Calculated properties

DFT-PBEsol predicts that Rb2NaIrCl6 (11-20) in P-3m1 (7.0 Å slab) has a calculated direct band gap of 2.189 eV. DFT-PBEsol predicts that Y4In2O9 in Cm has a mean atomic volume of 13 A^3/atom. DFT-r2SCAN gives Ga substituting for Al in A15 Nb3Al in Pm-3n (12.5% Ga) (remark: doubtful: the cells may differ in a second way, such as a distortion that only some of them made, so their differences needn't come from the stated change) a DOS near EF (about ±0.4 eV) of 1.179 states/eV per atom. DFT-r2SCAN gives a neutral Ga-on-As antisite (site 2 of 8) in In4Ga3AlAs8 in Pm (32-atom cell, from the pure elements) (remark: doubtful) a defect formation energy of 2.1 eV. DFT-HSE06 predicts that Mg4Sn3 (110) in Immm (7.9 Å slab) has a calculated Eg of 0.0 eV. DFT-r2SCAN gives ZrPt5Zn4 (110) in P4/mmm (6.1 Å slab) an electron work function of 4.5 eV. DFT-HSE06 predicts that a neutral S-on-C antisite in Ti4GaC2S in P-6m2 (32-atom cell, from the pure elements) (remark: doubtful: it includes the strain energy of another functional's geometry) has a defect formation energy of 0.3 eV. DFT-r2SCAN gives the neutral Pt vacancy (VPt) (site 3 of 4) in ZrTi2Pt9 in P4/mmm (24-atom cell, μi = μi(pure element)) a defect formation energy of 2.2 eV. DFT-HSE06 gives a Te dopant on a S site (TeS) (site 2 of 6) in Cd7S6Se in R3m (1/18 substitution) (remark: doubtful: it includes the strain energy of another functional's geometry) a substitution energy of 0.5 eV. DFT-PBEsol predicts that Ti3SnC in P4/mbm has a mean atomic volume of 15 A^3/atom. DFT-r2SCAN predicts that CaGaI3 (110) in C2/m (6.5 Å slab) has an electron affinity (EA) of 2.8 eV. SCAN+rVV10 gives neutral antisite Sn on the S sublattice (SnS) (site 3 of 3) in Pb4SnS3Se2 in Imm2 (30-atom cell, μi = μi(pure element)) (remark: doubtful: it includes the strain energy of another functional's geometry) a defect formation energy of 2.7 eV. DFT-HSE06 predicts that Y4PdCu2Zn (11-20) in R-3m (9.8 Å slab) (remark: doubtful: it includes the strain energy of another functional's geometry) has a surface energy γ of 1.1 J m⁻². r2SCAN+rVV10 predicts that a Co dopant on a Rh site (CoRh) (12-fold site) in Rh3Al in P4/mbm (1/24 substitution) has a DOS near EF (about ±0.4 eV) of 0.769 states/eV per atom, a spin polarization near the Fermi level of -1.17 %, a net spin magnetisation per cell of 2.085 Bohr magnetons and a largest atomic spin magnetic moment of 1.985 Bohr magnetons. DFT-r2SCAN predicts that Ti2In in P63/mmc has a heat of formation of -0.2 eV atom⁻¹. DFT-r2SCAN predicts that a Cl dopant on a Se site (ClSe) (site 1 of 2) in Ag2Ga2Se3Po in C2 (1/12 substitution) has a unit cell dimension a of 13.04 Å, a lattice constant b of 6.031 Å, a unit-cell parameter c of 6.268 Å, a mean distance between the dopant and its 4 nearest neighbours of 2.805 Å and a change in average atomic volume of 1.654 %. DFT-HSE06 gives CuAg4Au3Al in Cm a DOS near EF (about ±0.4 eV) of 0.240 states/eV per atom and an enthalpy of mixing ΔH_mix from the Cm end members Ag4Au4Al and Cu4Ag4Al of -21.27 meV atom⁻¹. DFT-HSE06 predicts that the (100) facet of IrF4 (iridium tetrafluoride) in Fdd2 (14.0 Å slab) has an electron affinity (EA) of 6.8 eV. PET-OMAD-S (machine-learned potential) predicts that Zr3TaC2N2 (11-20) in R-3m (4.8 Å slab) has a surface energy γ of 3.3 J m⁻². vdW-DF2 gives Ca2CdBi2 (100) in Cmc21 (7.1 Å slab) (remark: doubtful: it includes the strain energy of another functional's geometry) a surface energy γ of 0.6 J m⁻². r2SCAN+D3(BJ) gives a freestanding sheet of PuI3 (plutonium triiodide) in Cmcm (2L) a largest atomic spin magnetic moment of 4.936 Bohr magnetons. GW (G0W0@r2SCAN) gives RbFeS2 in C2/m a calculated max. energy gap near EF of 2.937 eV and a calculated E_LUMO − E_HOMO of 2.937 eV. r2SCAN+rVV10 predicts that Sc3Zr3MnSb2 in P-62m (remark: doubtful: it includes the strain energy of another functional's geometry) has a heat of formation of -0.6 eV atom⁻¹. PET-OMat-S (machine-learned potential) predicts that MgLaCd in Cmcm has a Debye temperature from elastic constants of 187.6 K.